Calculations on the (10-11) surface of Co in P6/mmm (9.8 Å film) with PBEsol yield a surface energy per unit area of 2.67 J/m^2. In experiments on Co (Fm-3m), the mean surface energy is 2.282 J/m² (high temperature, near melting point). Calculations on Hg substituting for Cu in LaCu2O4 in I41/a (1 in 8) with r2SCAN yield a total spin magnetic moment of the cell of 3 μ_B. With r2SCAN, we obtain for GeSi7C2 in Cm a lattice parameter a of 6.189 Å, a cell length b of 3.574 Å, a unit-cell parameter c of 14.97 Å, a crystallographic density Dx of 2.970 g/cm^3, a mean nearest-neighbour (NN) spacing of 2.122 Å and a mean separation ⟨d⟩ between germanium and its 4 closest neighbors of 2.113 Å. With SevenNet-l3i5 (machine-learned potential), we obtain for a neutral Al-on-Ca antisite (18-fold site) in Ca2Al3Si4 in P2_1 (36-atom cell, from the pure elements) a ΔEf of 1.72 eV. With SOGGA, we obtain for the Sc4Ag2ZnGa(11-20) surface in R-3m (7.1 Å film) an electron work function of 3.84 eV. Calculations on Nb incorporated on the Mo sublattice (site 1 of 2) in α-NiMoO4 (1 in 4) with vdW-DF2 yield a calculated largest eigenvalue gap in the neighborhood of the Fermi level of 0.696 eV and a calculated electronic gap between occupied and empty levels of 0.000 eV. In experiments on undoped NiMoO4 (C2/m), the band gap is 2.2 eV. With PBEsol, we obtain for CsRbO in R3m a lowest optical-branch frequency at the BZ center (negative for an imaginary mode) of 63.38 cm^-1. With PET-OMat-S (machine-learned potential), we obtain for TaPtAl in F-43m (remark: without LO-TO splitting) a top zone-centre optical mode of 284 cm^-1. With r²SCAN+D3(BJ), we obtain for the La3ZnN(11-20) surface in R-3c (7.0 Å film) an electron work function of 2.25 eV. Calculations on MoCu5 in P4/mmm with HISS (remark: doubtful) yield an average DOS within approximately ±0.4 eV of the Fermi level of 0.370 states/eV per atom. With r2SCAN, we obtain for Ag7AuAl2Sb in Cm an average DOS within approximately ±0.4 eV of the Fermi level of 0.278 states/eV per atom, a G_VRH of 24.68 GPa, a VRH Young's modulus of 68.21 GPa, an isotropic Poisson ratio (VRH) of 0.382, a polycrystalline longitudinal elastic wave velocity vl of 3.661 km s⁻¹ and a S-wave velocity of the polycrystalline material of 1.600 km s⁻¹. With r²SCAN+SOC, we obtain for the MgLaSi2(110) surface in I4_1/amd (6.0 Å film) a calculated E_gap of 0.00 eV. With PBEsol, we obtain for the LaO2(010) surface in Amm2 (7.4 Å film) a calculated Eg^dir of 1.812 eV. Calculations on neutral O in an interstitial position in Al5AsSb4 in Imm2 (50-atom cell) with r2SCAN yield a calculated largest eigenvalue gap in the neighborhood of the Fermi level of 1.101 eV and a calculated electronic gap between occupied and empty levels of 0.000 eV. With r2SCAN, we obtain for Cu3NbS3Se in R3m a lattice parameter a of 7.885 Å and a unit-cell parameter c of 9.410 Å. With HSE06+D3, we obtain for a 2D form of As2OS2 in P1 (2 layers) a cleavage energy of 0.22 J/m^2.